Calculated properties

Task: estimate the r2SCAN+D3(BJ) result for Ga3AlTeSe3 in P3m1 (+0.5% biaxial strain in the (0001) plane).
Answer: cell volume per atom 26 Å3/atom

Q: What does r²SCAN give for As2La4TeW in No. 10?
A: The theoretical density is 6.914 g cm⁻³, the avg. NN distance rNN is 2.990 angstrom, the length of lattice vector a is 7.636 angstrom, the b-axis lattice constant is 4.301 angstrom, the lattice constant c is 7.809 angstrom and the ∠(a, c) of the conventional cell is 107.8 °.

Q: What does HSE06 give for GePt in No. 194?
A: The mean density of states in a window of roughly ±0.2 eV centred on EF is 0.302 states/eV per atom.

Task: estimate the PBEsol result for In2S in C2/m.
Answer: cell volume per atom 25 Å3/atom

Task: estimate the r²SCAN result for Sr3Ta2O8 in R-3m (-1% uniaxial strain along [1-100]).
Answer: lattice constant c 20.18 angstrom, theoretical density 6.105 g cm⁻³, avg. NN distance rNN 1.993 angstrom, minimum first-shell coordination distance d_min of O 1.839 angstrom, maximum first-shell O–neighbour separation r_max 1.859 angstrom and mean ε_trans 0.294 %

Q: What does SevenNet-0 (machine-learned potential) give for CdPb3Se2Te2 in No. 166?
A: The cell volume per atom is 31 Å3/atom.

Task: estimate the PBEsol result for ordered Cd0.5Hg0.5S in No. 160.
Answer: cell volume per atom 25 Å3/atom

Q: What does PBEsol give for AgSe in I4/m?
A: The cell volume per atom is 24 Å3/atom.

Task: estimate the MACE-MPA-0 (machine-learned potential) result for Al7Co2Ru2 in No. 12 (remark: doubtful: it relaxed to a cell whose proportions differ from the given one's by over 8%).
Answer: Hill-averaged shear modulus GH 62.83 GPa, Young's modulus E in the Hill approximation 164.4 GPa, ν_VRH 0.308, isotropic aggregate VP 6.446 km/s, transverse sound velocity vt of the polycrystalline aggregate 3.394 km/s and Debye temperature from elastic constants 467.8 K

Q: What does r²SCAN give for Al5As5InSb in No. 156 (at 2 GPa)?
A: The calculated bandgap energy is 1.1 eV.

Task: estimate the DD-PBE0 result for BiNaO6SrZr in No. 216.
Answer: calculated minimum direct band gap 3.593 eV

Task: estimate the PBEsol result for Fe2Ni9Si in No. 123.
Answer: cell volume per atom 11 Å3/atom

Q: What does r²SCAN give for Be2Cd3Se4Te in No. 160?
A: The bulk modulus B0 is 53 GPa.

Q: What does rev-vdW-DF2 give for O4Ru in No. 15 ((001) biaxial strain, ε = -1%)?
A: The cell volume per atom is 15 Å3/atom.

Q: What does r²SCAN give for FeMnNbSc in No. 129 (remark: doubtful: it includes the strain energy of another functional's geometry)?
A: The energy relative to the F-43m ordering is -28.95 meV per atom.

Q: What does PET-OMAD-S (machine-learned potential) give for Al2As3In4P3 in No. 156 (constrained to the In4Ga2P3As3 lattice)?
A: The single-crystal elastic constant C44 is 25.47 GPa, the ν_VRH is 0.298, the isotropic aggregate VP is 4.726 km/s, the transverse sound velocity vt of the polycrystalline aggregate is 2.535 km/s and the Debye temperature from elastic constants is 288.2 K.

Task: estimate the HSE06 result for B2GaLaO6 in No. 148 (remark: doubtful: it includes the strain energy of another functional's geometry).
Answer: formation energy from the elements -2.8 eV atom⁻¹

Task: estimate the optB86b-vdW result for BaC2CoO6 in No. 166 (FM ordering).
Answer: total magnetic moment per atom 0.3 μB per atom

Task: estimate the PET-MAD-S 1.6 (machine-learned potential) result for As3Ba7N2 in No. 139 (remark: without LO-TO splitting).
Answer: ω_max(Γ) 218 cm-1

Task: estimate the r²SCAN result for CuSc3 in No. 63.
Answer: mean density of states in a window of roughly ±0.2 eV centred on EF 1.387 states/eV per atom

Q: What does WC give for Hg3Ag in Pmm2 (remark: doubtful: it relaxed to a cell whose proportions differ from the given one's by over 8%)?
A: The formation energy from the elements is -0.1 eV atom⁻¹.

Q: What does EAM (force field) give for TiPdNi4 in F-43m (-2.4% uniaxial strain along [001])?
A: The energy difference ΔE with respect to the unstrained lattice is 3.520 meV per atom and the uniaxial stress (+ tensile, − compressive) is -3.717 GPa.

Q: What does rVV10 give for C4H10F4PbS2 in No. 14 (remark: doubtful)?
A: The effective mass of electrons is 3.87 m0.

Task: estimate the r²SCAN result for Hf2MnAu9 in P4/mmm.
Answer: cell volume per atom 18 Å3/atom

Q: What does HSE06 give for As4LiPt3Sr2 in No. 115 (constrained to the Sr2Pt3LiSb4 lattice) (remark: doubtful)?
A: The mean density of states in a window of roughly ±0.2 eV centred on EF is 0.266 states/eV per atom.

Q: What does HSE06 give for NbCu2 in Immm?
A: The cell volume per atom is 14 Å3/atom.

Q: What does HISS give for Dy2CuGa in P4/mmm (-2.25% uniaxial strain along [001]) (remark: not the ground state)?
A: The total magnetic moment per atom is 2.6 μB per atom.

Task: estimate the PBEsol+D3(BJ) result for As3Mg4Rb in No. 123.
Answer: orientationally averaged effective hole mass (harmonic average) 0.726 m0

Q: What does r²SCAN give for AuIr2Zr in No. 123?
A: The length of lattice vector a is 4.094 angstrom, the lattice constant c is 3.869 angstrom, the theoretical density is 17.22 g cm⁻³, the avg. NN distance rNN is 2.816 angstrom, the minimum first-shell coordination distance d_min of Ir is 2.816 angstrom and the maximum first-shell Ir–neighbour separation r_max is 2.895 angstrom.

Q: What does r²SCAN give for Al3Nb2Ni in No. 166?
A: The formation energy from the elements is -0.6 eV atom⁻¹.

Q: What does SevenNet-0 (machine-learned potential) give for Co2NiPtTi2W2 in No. 65 ((001) biaxial strain, ε = -1%)?
A: The energy difference ΔE with respect to the unstrained lattice is 2.748 meV per atom and the average in-plane stress (σxx + σyy)/2 (tensile > 0) is -3.264 GPa.

Q: What does r2SCAN+rVV10 give for Mg4IrPtAl2 in P-6m2 (+2% biaxial strain in the (0001) plane, other dimensions held)?
A: The mean density of states in a window of roughly ±0.2 eV centred on EF is 0.474 states/eV per atom.